Calculated properties

r²SCAN+rVV10 gives Cs3RbMg2Cl8 (P-3m1) an electron mass (in the ab plane) of 0.44 m_e and an electron mass (along c) of 0.46 m_e. r2SCAN gives NiAs-type magnesium selenide (#194) an electron mass (in the ab plane) of 0.44 m_e and an electron mass (along c) of 0.29 m_e. r²SCAN+U gives LiNiO2 (P21/c) an electron mass (along b) of 3.6 m_e, an electron mass (at 14° from c) of 3.9 m_e and an electron mass (at 14° from the normal to the bc plane) of 5.5 m_e. r²SCAN+U gives Li2Ni3AsO8 (#148) an electron mass (in the ab plane) of 5.6 m_e and an electron mass (along c) of 4.2 m_e. r2SCAN predicts that NaCaAs (#62) has an electron mass (along b) of 0.21 m_e, an electron mass (along c) of 0.25 m_e and an electron mass (along a) of 0.35 m_e. r²SCAN+U predicts that CsFeCr2O8 (#12) has an electron mass (along b) of 1.1 m_e, an electron mass (at 4° from the normal to the bc plane) of 11 m_e and an electron mass (at 4° from c) of 35 m_e. r²SCAN+rVV10 predicts that SiCCl3F3 (#12) has an electron mass (along b) of 1.4 m_e, an electron mass (at 26° from c) of 2.4 m_e and an electron mass (at 2° from [101]) of 14 m_e. r²SCAN+rVV10 predicts that TlHoTe2 (R-3m) has an electron mass (in the ab plane) of 0.38 m_e and an electron mass (along c) of 4.5 m_e. r2SCAN gives Ge2SiS6 (#72) an electron mass (along c) of 0.46 m_e, an electron mass (along a) of 0.69 m_e and an electron mass (along b) of 3.6 m_e. r²SCAN+U gives Pb4MnSb3O13 (#8) an electron mass (at 2° from [10−1]) of 0.30 m_e, an electron mass (at 22° from the normal to the ab plane) of 0.32 m_e and an electron mass (along b) of 0.34 m_e. r²SCAN+U+rVV10 gives Cs2WCl4F2 (#12) an electron mass (along a) of 14 m_e and an electron mass (along b) of 37 m_e. r²SCAN+rVV10 predicts that C17H18Br2N2O (#15) has an electron mass (at 3° from [10−1]) of 1.1 m_e, an electron mass (along b) of 4.3 m_e and an electron mass (at 17° from [101]) of 7.2 m_e. r²SCAN+U predicts that Mg2Mn3O8 (#186) has an electron mass (in the ab plane) of 1.4 m_e and an electron mass (along c) of 1.9 m_e. r2SCAN gives T′-Pr2CuO4 (I4/mmm) an electron mass (in the ab plane) of 0.53 m_e. r2SCAN gives Sr6Bi2Ga12O27 (R3) an electron mass (in the ab plane) of 5.0 m_e and an electron mass (along c) of 0.59 m_e. r2SCAN predicts that PrSc(BO3)2 (#148) has an electron mass (in the ab plane) of 1.7 m_e and an electron mass (along c) of 1.4 m_e.